Relaxed structures from a DFT study of Hf on In's site next to Zn on In's site in In2O3 (Ia-3)

They can include metastable forms and reference structures, such as a clean host or a free molecule. Learned potentials proposed many of the starting structures, and made any amorphous part.

A periodic cell (HfIn62O96Zn), relaxed in HSE06:
160
Lattice="-10.1395 0 10.1395 -10.1395 0 -10.1395 0 -10.1395 -10.1395" pbc="T T T"
Hf -10.523 -10.097 -17.748
O -8.972 -9.076 -16.843
O -11.667 -8.991 -16.345
In -10.177 -7.59 -15.571
In -7.602 -9.794 -15.208
O -13.646 -8.94 -14.09
O -9.025 -8.573 -14.057
O -11.259 -6.641 -14.007
O -6.264 -9.024 -13.643
In -14.87 -10.137 -12.674
In -9.798 -10.136 -12.688
In -4.722 -10.136 -12.668
In -12.682 -7.598 -12.671
In -7.603 -7.602 -12.677
In -10.489 -5.073 -12.681
O -11.335 -9.027 -11.715
O -8.945 -6.185 -11.709
O -8.575 -8.946 -11.27
O -14.095 -8.575 -11.33
O -3.957 -8.567 -11.337
O -6.179 -6.638 -11.327
O -11.706 -6.264 -11.25
O -11.259 -3.504 -11.333
In -10.139 -7.604 -10.488
In -12.674 -9.796 -10.142
In -2.557 -9.771 -10.12
In -7.597 -5.418 -10.136
In -12.681 -4.729 -10.144
In -15.211 -7.603 -9.798
In -5.031 -7.587 -9.766
In -10.144 -2.548 -9.797
O -16.781 -8.944 -9.022
O -6.624 -8.94 -9.03
O -11.256 -8.572 -8.95
O -13.644 -6.264 -9.023
O -3.491 -6.264 -9.009
O -8.577 -3.861 -9.022
O -11.69 -1.178 -8.996
O -1.016 -8.672 -8.913
O -9.027 -6.632 -8.948
O -14.096 -3.506 -8.945
O -14.021 -9.024 -8.573
O -3.832 -9.004 -8.554
O -16.403 -6.184 -8.577
O -6.271 -6.178 -8.566
O -11.336 -3.95 -8.571
O -8.992 -1.072 -8.518
In -15.559 -10.138 -7.604
In -5.382 -10.121 -7.613
In -17.743 -7.595 -7.611
In -12.675 -7.607 -7.607
In -7.599 -7.607 -7.608
Zn -2.595 -7.564 -7.574
In -14.868 -5.074 -7.603
In -9.795 -5.074 -7.604
In -4.701 -5.095 -7.596
In -12.686 -2.551 -7.606
In -7.601 -2.54 -7.599
O -1.209 -6.221 -6.652
O -8.946 -9.024 -6.638
O -11.337 -6.185 -6.638
O -16.403 -3.959 -6.634
O -6.26 -3.956 -6.637
O -13.994 -1.124 -6.63
O -16.345 -8.571 -6.262
O -6.189 -8.58 -6.266
O -14.098 -6.64 -6.265
O -3.954 -6.638 -6.258
O -9.031 -3.501 -6.266
O -11.199 -1.515 -6.33
O -11.706 -8.944 -6.187
O -18.715 -6.287 -6.187
O -8.575 -6.263 -6.187
O -13.639 -3.877 -6.183
O -3.497 -3.865 -6.184
O -6.641 -1.192 -6.187
In -10.138 -7.606 -5.415
In -15.214 -2.536 -5.411
In -5.065 -2.541 -5.416
In -7.601 -9.8 -5.072
In -12.674 -5.419 -5.068
In -2.534 -5.438 -5.101
In -17.75 -4.732 -5.072
In -7.6 -4.726 -5.072
In -12.689 -0.323 -5.064
In -15.21 -7.605 -4.724
In -5.064 -7.595 -4.742
In -10.137 -2.533 -4.732
O -13.642 -8.943 -3.955
O -16.776 -6.265 -3.956
O -6.639 -6.262 -3.955
O -11.702 -3.869 -3.969
O -1.571 -3.884 -3.959
O -8.576 -1.192 -3.96
O -9.028 -8.577 -3.876
O -11.254 -6.634 -3.875
O -16.327 -3.508 -3.874
O -6.186 -3.5 -3.875
O -14.096 -1.565 -3.876
O -3.956 -1.563 -3.873
O -6.263 -9.021 -3.508
O -14.014 -6.184 -3.505
O -3.876 -6.182 -3.494
O -19.086 -3.955 -3.501
O -8.946 -3.952 -3.506
O -11.337 -1.118 -3.535
In -9.8 -10.138 -2.531
In -12.674 -7.604 -2.531
In -7.604 -7.604 -2.54
In -15.554 -5.074 -2.528
In -10.482 -5.07 -2.533
In -5.414 -5.07 -2.537
In -17.745 -2.538 -2.533
In -12.677 -2.54 -2.536
In -7.606 -2.534 -2.534
In -2.539 -2.537 -2.539
O -8.944 -6.188 -1.568
O -14.015 -3.957 -1.566
O -3.879 -3.95 -1.563
O -16.404 -1.116 -1.565
O -6.264 -1.113 -1.568
O -11.34 -9.025 -1.547
O -6.187 -6.636 -1.193
O -11.259 -3.508 -1.198
O -19.162 -1.563 -1.167
O -9.028 -1.561 -1.199
O -8.571 -8.948 -1.12
O -11.697 -6.272 -1.111
O -16.78 -3.874 -1.112
O -6.637 -3.874 -1.116
O -13.643 -1.194 -1.12
O -3.496 -1.191 -1.104
In -10.14 -7.611 -0.335
In -15.21 -2.538 -0.341
In -5.071 -2.53 -0.345
In -7.61 -5.41 -0.003
In -12.681 -4.744 0.016
In -17.745 -0.34 -0.001
In -7.599 -0.337 0
In -10.14 -2.537 0.341
O -8.579 -3.88 1.12
O -11.705 -1.19 1.114
O -9.024 -6.637 1.191
O -14.101 -3.491 1.198
O -16.351 -1.562 1.191
O -6.177 -1.561 1.197
O -11.336 -3.944 1.563
O -8.942 -1.115 1.562
In -9.826 -5.087 2.536
In -12.678 -2.532 2.532
In -7.604 -2.536 2.533
In -10.482 -0.001 2.533
O -14.02 -1.108 3.505
O -9.026 -3.516 3.876
O -11.255 -1.563 3.876
O -6.624 -1.194 3.95
In -12.674 -0.343 5.069
In -10.144 -2.542 5.412
O -8.575 -1.196 6.194
O -11.333 -1.116 6.639

A periodic cell (HfIn62O96Zn), relaxed in DD-r2SCAN (23.2% exact exchange):
160
Lattice="-10.079 0 10.079 -10.079 0 -10.079 0 -10.079 -10.079" pbc="T T T"
Hf -10.46 -10.036 -17.641
O -8.914 -9.021 -16.737
O -11.6 -8.933 -16.244
In -10.115 -7.544 -15.476
In -7.556 -9.736 -15.116
O -13.564 -8.884 -14.006
O -8.973 -8.521 -13.968
O -11.188 -6.602 -13.92
O -6.228 -8.973 -13.56
In -14.782 -10.076 -12.597
In -9.741 -10.075 -12.611
In -4.695 -10.076 -12.591
In -12.607 -7.552 -12.594
In -7.557 -7.557 -12.599
In -10.426 -5.043 -12.604
O -11.269 -8.975 -11.644
O -8.89 -6.145 -11.638
O -14.014 -8.523 -11.263
O -3.937 -8.515 -11.271
O -6.139 -6.6 -11.26
O -11.189 -3.482 -11.267
O -8.524 -8.89 -11.198
O -11.636 -6.228 -11.179
In -10.078 -7.559 -10.424
In -12.599 -9.738 -10.08
In -2.543 -9.712 -10.058
In -7.551 -5.385 -10.074
In -12.605 -4.701 -10.083
In -15.12 -7.557 -9.739
In -5 -7.542 -9.706
In -10.083 -2.533 -9.74
O -16.681 -8.888 -8.969
O -6.584 -8.884 -8.977
O -13.562 -6.228 -8.971
O -3.466 -6.231 -8.956
O -8.525 -3.836 -8.971
O -1.016 -8.609 -8.855
O -11.186 -8.52 -8.893
O -8.975 -6.592 -8.891
O -14.014 -3.484 -8.889
O -11.62 -1.172 -8.945
O -13.935 -8.972 -8.521
O -3.808 -8.953 -8.5
O -16.307 -6.143 -8.524
O -6.235 -6.138 -8.513
O -11.271 -3.928 -8.519
O -8.934 -1.064 -8.469
In -15.465 -10.078 -7.557
In -5.349 -10.06 -7.565
In -12.599 -7.561 -7.56
In -7.553 -7.561 -7.561
In -17.636 -7.549 -7.563
In -14.78 -5.043 -7.557
In -9.738 -5.044 -7.558
In -12.61 -2.535 -7.56
In -7.554 -2.526 -7.554
Zn -2.573 -7.521 -7.532
In -4.671 -5.067 -7.549
O -8.89 -8.972 -6.597
O -1.203 -6.182 -6.614
O -11.271 -6.144 -6.598
O -16.307 -3.938 -6.594
O -6.223 -3.936 -6.597
O -13.909 -1.116 -6.59
O -11.132 -1.508 -6.29
O -16.244 -8.519 -6.226
O -6.15 -8.528 -6.229
O -14.017 -6.6 -6.228
O -3.93 -6.602 -6.224
O -8.979 -3.479 -6.23
O -11.637 -8.888 -6.146
O -18.602 -6.25 -6.146
O -8.524 -6.227 -6.146
O -13.558 -3.852 -6.142
O -3.475 -3.841 -6.143
O -6.602 -1.187 -6.146
In -10.078 -7.56 -5.381
In -15.124 -2.521 -5.376
In -5.034 -2.526 -5.382
In -2.518 -5.406 -5.071
In -7.556 -9.742 -5.041
In -12.599 -5.386 -5.037
In -17.644 -4.704 -5.041
In -7.554 -4.699 -5.041
In -12.615 -0.321 -5.033
In -15.12 -7.56 -4.695
In -5.033 -7.55 -4.714
In -10.077 -2.518 -4.702
O -13.56 -8.888 -3.933
O -16.676 -6.229 -3.933
O -6.599 -6.227 -3.933
O -1.562 -3.859 -3.938
O -11.634 -3.843 -3.946
O -8.525 -1.187 -3.938
O -8.977 -8.525 -3.849
O -11.184 -6.595 -3.849
O -16.227 -3.487 -3.847
O -6.146 -3.478 -3.849
O -14.015 -1.555 -3.849
O -3.935 -1.554 -3.847
O -6.228 -8.97 -3.485
O -13.929 -6.144 -3.482
O -3.85 -6.142 -3.473
O -18.97 -3.934 -3.478
O -8.89 -3.931 -3.485
O -11.271 -1.108 -3.511
In -9.743 -10.077 -2.514
In -12.598 -7.558 -2.515
In -7.559 -7.558 -2.523
In -15.46 -5.044 -2.511
In -10.419 -5.039 -2.517
In -5.381 -5.04 -2.521
In -17.639 -2.522 -2.516
In -12.602 -2.524 -2.519
In -7.56 -2.518 -2.518
In -2.524 -2.523 -2.524
O -8.889 -6.147 -1.557
O -13.929 -3.936 -1.555
O -3.854 -3.929 -1.553
O -16.309 -1.106 -1.555
O -6.229 -1.103 -1.557
O -11.275 -8.974 -1.536
O -6.147 -6.596 -1.187
O -11.188 -3.486 -1.192
O -19.051 -1.553 -1.162
O -8.977 -1.552 -1.193
O -8.521 -8.891 -1.108
O -11.628 -6.235 -1.102
O -16.68 -3.848 -1.101
O -6.598 -3.848 -1.105
O -13.562 -1.189 -1.109
O -3.474 -1.186 -1.093
In -10.081 -7.562 -0.331
In -15.119 -2.522 -0.337
In -5.041 -2.515 -0.341
In -7.564 -5.376 -0.002
In -12.604 -4.715 0.017
In -17.639 -0.336 0
In -7.554 -0.334 0.002
In -10.079 -2.521 0.34
O -8.527 -3.854 1.111
O -11.635 -1.184 1.106
O -8.972 -6.598 1.187
O -14.02 -3.471 1.195
O -16.25 -1.552 1.187
O -6.137 -1.552 1.194
O -11.27 -3.922 1.555
O -8.886 -1.105 1.555
In -9.768 -5.056 2.522
In -12.602 -2.517 2.519
In -7.558 -2.52 2.519
In -10.419 0 2.519
O -13.934 -1.099 3.485
O -8.975 -3.494 3.852
O -11.185 -1.554 3.852
O -6.585 -1.189 3.93
In -12.599 -0.34 5.041
In -10.084 -2.526 5.381
O -8.524 -1.191 6.155
O -11.268 -1.106 6.601

A periodic cell (HfIn62O96Zn), relaxed in r2SCAN:
160
Lattice="-10.1569 0 10.1569 -10.1569 0 -10.1569 0 -10.1569 -10.1569" pbc="T T T"
Hf -10.54 -10.112 -17.778
O -8.989 -9.093 -16.873
O -11.694 -9.002 -16.379
In -10.197 -7.605 -15.599
In -7.616 -9.811 -15.234
O -13.667 -8.954 -14.113
O -9.042 -8.585 -14.08
O -11.277 -6.655 -14.031
O -6.275 -9.041 -13.664
In -14.896 -10.154 -12.695
In -9.816 -10.153 -12.709
In -4.73 -10.153 -12.688
In -12.704 -7.61 -12.692
In -7.616 -7.615 -12.697
In -10.507 -5.082 -12.702
O -11.355 -9.043 -11.735
O -8.96 -6.194 -11.729
O -3.965 -8.58 -11.354
O -11.277 -3.508 -11.353
O -8.588 -8.96 -11.287
O -14.121 -8.587 -11.349
O -6.187 -6.652 -11.345
O -11.727 -6.275 -11.268
In -10.156 -7.617 -10.505
In -12.696 -9.812 -10.158
In -7.61 -5.427 -10.152
In -12.702 -4.736 -10.161
In -2.562 -9.787 -10.133
In -15.237 -7.616 -9.813
In -5.036 -7.598 -9.779
In -10.162 -2.55 -9.812
O -16.813 -8.959 -9.036
O -6.633 -8.954 -9.046
O -11.274 -8.584 -8.964
O -9.042 -6.644 -8.962
O -13.666 -6.275 -9.038
O -3.485 -6.281 -9.017
O -8.591 -3.866 -9.039
O -14.121 -3.51 -8.959
O -11.71 -1.177 -9.011
O -1.018 -8.682 -8.92
O -14.045 -9.04 -8.585
O -3.832 -9.014 -8.558
O -16.432 -6.193 -8.588
O -6.28 -6.187 -8.578
O -11.356 -3.956 -8.583
O -9.009 -1.07 -8.529
In -15.585 -10.156 -7.616
In -5.39 -10.137 -7.624
In -17.774 -7.608 -7.622
In -12.697 -7.62 -7.618
In -7.611 -7.619 -7.62
Zn -2.595 -7.583 -7.585
In -14.893 -5.081 -7.615
In -9.812 -5.083 -7.617
In -4.706 -5.106 -7.606
In -12.706 -2.553 -7.618
In -7.615 -2.543 -7.612
O -8.96 -9.04 -6.65
O -1.216 -6.238 -6.673
O -11.357 -6.193 -6.65
O -16.432 -3.967 -6.646
O -6.27 -3.965 -6.649
O -14.018 -1.126 -6.642
O -16.373 -8.584 -6.272
O -6.199 -8.593 -6.276
O -14.124 -6.653 -6.275
O -3.956 -6.659 -6.273
O -9.048 -3.505 -6.277
O -11.215 -1.512 -6.343
O -11.728 -8.958 -6.195
O -18.748 -6.298 -6.195
O -8.588 -6.274 -6.196
O -13.66 -3.882 -6.191
O -3.501 -3.873 -6.192
O -6.654 -1.195 -6.196
In -10.155 -7.619 -5.423
In -15.24 -2.54 -5.419
In -5.074 -2.545 -5.424
In -7.614 -9.817 -5.08
In -12.696 -5.428 -5.076
In -2.537 -5.449 -5.11
In -17.781 -4.74 -5.08
In -7.613 -4.734 -5.08
In -12.711 -0.322 -5.074
In -15.237 -7.618 -4.73
In -5.072 -7.608 -4.75
In -10.156 -2.535 -4.741
O -13.664 -8.958 -3.961
O -16.806 -6.276 -3.962
O -6.652 -6.274 -3.962
O -11.724 -3.874 -3.976
O -1.575 -3.891 -3.967
O -8.589 -1.195 -3.967
O -9.045 -8.591 -3.88
O -11.272 -6.647 -3.88
O -16.354 -3.512 -3.879
O -6.196 -3.504 -3.88
O -14.121 -1.568 -3.882
O -3.964 -1.567 -3.878
O -6.274 -9.037 -3.512
O -14.038 -6.194 -3.507
O -3.881 -6.19 -3.5
O -19.118 -3.963 -3.504
O -8.961 -3.96 -3.511
O -11.358 -1.117 -3.539
In -9.818 -10.155 -2.533
In -12.695 -7.617 -2.533
In -7.617 -7.617 -2.543
In -15.581 -5.083 -2.531
In -10.5 -5.078 -2.536
In -5.423 -5.079 -2.541
In -17.775 -2.541 -2.535
In -12.699 -2.544 -2.54
In -7.62 -2.538 -2.538
In -2.543 -2.542 -2.543
O -8.96 -6.197 -1.57
O -14.038 -3.965 -1.568
O -3.885 -3.958 -1.566
O -16.434 -1.116 -1.567
O -6.276 -1.113 -1.571
O -11.36 -9.042 -1.547
O -6.197 -6.648 -1.195
O -11.277 -3.512 -1.199
O -19.197 -1.567 -1.168
O -9.045 -1.565 -1.201
O -8.585 -8.962 -1.118
O -11.718 -6.283 -1.111
O -16.81 -3.879 -1.111
O -6.65 -3.879 -1.115
O -13.665 -1.196 -1.119
O -3.5 -1.194 -1.102
In -10.159 -7.623 -0.333
In -15.236 -2.542 -0.34
In -5.08 -2.534 -0.344
In -7.623 -5.419 -0.001
In -12.702 -4.752 0.018
In -17.777 -0.34 0.002
In -7.612 -0.337 0.002
In -10.157 -2.541 0.343
O -8.593 -3.886 1.123
O -11.727 -1.192 1.116
O -9.04 -6.65 1.195
O -14.127 -3.498 1.202
O -16.378 -1.566 1.195
O -6.186 -1.565 1.202
O -11.356 -3.951 1.569
O -8.957 -1.115 1.568
In -9.845 -5.096 2.542
In -12.7 -2.536 2.538
In -7.617 -2.54 2.539
In -10.5 0 2.538
O -14.044 -1.109 3.511
O -9.044 -3.52 3.883
O -11.273 -1.567 3.883
O -6.637 -1.196 3.958
In -12.696 -0.343 5.08
In -10.162 -2.546 5.423
O -8.588 -1.199 6.205
O -11.354 -1.116 6.654
